Computed values

Within r2SCAN+rVV10, cubic Ge15Si8 (Pm-3n) is found to have a theoretical band gap of 1.72 eV. Within an optimally tuned hybrid with spin-orbit coupling, monoclinic GeTa2O6 (Cc) is found to have a theoretical band gap of 3.90 eV. Within G0W0 with spin-orbit coupling, Pb3O4 (P42/mbc) is found to have a theoretical band gap of 2.46 eV. In the lab, it shows a band gap of 2.14 eV (red lead). Within r2SCAN+rVV10, triclinic LiCu4Mg9BeAl5Te20 (P1) is found to have a theoretical band gap of 2.18 eV. Within HSE06, Lu5Si5O17 (P1) is found to have a theoretical band gap of 4.28 eV. Within r2SCAN+U+rVV10, triclinic CuSi2O5 (P-1) is found to have a theoretical band gap of 2.47 eV. hexagonal RhTl (P6/mmm) was studied in r2SCAN+rVV10, where its theoretical band gap equals 0.00 eV. monoclinic bismuth oxide (C2/m) was studied in G0W0 with spin-orbit coupling, where its theoretical band gap equals 2.92 eV. When Bi2O3 (α) is measured, the band gap is 2.85 eV (indirect). MgInAlSnSb4 (P222) was studied in HSE06, where its theoretical band gap equals 0.28 eV. Within r2SCAN+rVV10, tetragonal ordered CdTe0.5Se0.5 (I-42d) is found to have a theoretical band gap of 1.01 eV. monoclinic Na2Zn3Sn2S8 (Pc) was studied in r2SCAN, where its theoretical band gap equals 1.97 eV. Within HSE06, triclinic CaGe2O5 (P-1) is found to have a theoretical band gap of 4.62 eV. Within HSE06, Al7Ta16NbO48 (Cmmm) is found to have a theoretical band gap of 1.13 eV. tetragonal ordered Mg0.8Zn0.2O (I4/m) was studied in HSE06, where its theoretical band gap equals 5.22 eV. Within r2SCAN+rVV10, Pr9In2As8 (R-3m) (remark: 4f levels left out) is found to have a theoretical band gap of 0.00 eV. orthorhombic Mg3BeTe4 (Pmn21) was studied in HSE06, where its theoretical band gap equals 3.34 eV. rhombohedral cesium hexafluoroniobate (R-3) was studied in HSE06, where its theoretical band gap equals 7.67 eV. orthorhombic Y2ThGeSi4 (Amm2) was studied in HSE06, where its theoretical band gap equals 0.00 eV. Within r2SCAN+rVV10, Mg7Sc14Zr2Te28Se4 (Cmm2) is found to have a theoretical band gap of 0.43 eV. Within HSE06, cubic BaMg4Te4S (P213) is found to have a theoretical band gap of 3.25 eV. orthorhombic PrRu2B2 (Fddd) was studied in r2SCAN (remark: 4f levels left out), where its theoretical band gap equals 0.00 eV. Within r2SCAN+rVV10, tetragonal Cd14GeSe16 (I-42m) is found to have a theoretical band gap of 0.79 eV. tetragonal NiSi3P4 (I-42m) was studied in HSE06, where its theoretical band gap equals 0.91 eV. Hf8Ge15RuO48 (P1) was studied in HSE06, where its theoretical band gap equals 3.05 eV.